{"compound": "monoclinic Y2O3", "space_group": "C2/m", "system": "Cd substituting for Y (site 1 of 3), 1 in 18", "method": "DFT-PBEsol", "ΔE_sub [eV]": 8.11}
{"compound": "La3RhPt2In3", "space_group": "P-62m", "system": "(10-10) surface, 6.6 Å film", "method": "MACE-MPA-0 (machine-learned potential)", "surface energy γ [J/m2]": 0.94}